Calculated properties

r²SCAN on HSE06 geometries gives the complex formed by a H interstitial and vanadium substituting for Si in 4H-silicon carbide [P6_3mc, no. 186] (4H polytype, charge 0, spin 1, on the quasi-cubic site of Si, about Cs symmetry, nucleus: Si with 4 C at 1.85 to 1.93 Å, 2.76 Å from the atom with the most spin) (remark: the isotropic part lacks core polarization) a ²⁹Si isotropic hyperfine coupling constant of -21.1 MHz and an axial component b of the ²⁹Si hyperfine tensor (A∥ = a + 2b) of -0.86 MHz.